Calculated properties

VGa3O6 in R3 | r²SCAN | net spin moment 0.00 Bohr magnetons per atom
BiVSe4 in No. 187 | LDA | net spin moment 0.13 Bohr magnetons per atom
CoRhF5 in C2/c | r²SCAN | net spin moment 0.43 Bohr magnetons per atom
YCo9Al2 in I41/amd | PBE | net spin moment 0.88 Bohr magnetons per atom
neodymium tantalate in No. 13, +1% equibiaxial strain in (010) | PBEsol | net spin moment 0.50 Bohr magnetons per atom
Ni3Ir in No. 25, constrained to the Ru3Ir lattice | LDA | net spin moment 0.54 Bohr magnetons per atom
CoPtNi6 in No. 123 | PBEsol | net spin moment 0.72 Bohr magnetons per atom
Zr2Mo2InTe8 in No. 44, -0.5% equibiaxial strain in (001) | PBEsol | net spin moment 0.00 Bohr magnetons per atom
SrMnO3 in P63/mmc, spins alternating (0001) planes | PBE+U | net spin moment 0.00 Bohr magnetons per atom
Co3PtPd8Ni4 in No. 160, under 16 GPa pressure | r²SCAN | net spin moment 0.70 Bohr magnetons per atom
Cs2Ag3CrO4 in No. 72 | PBE+U | net spin moment 0.20 Bohr magnetons per atom
HfVO4 in No. 123 | PBE | net spin moment 0.17 Bohr magnetons per atom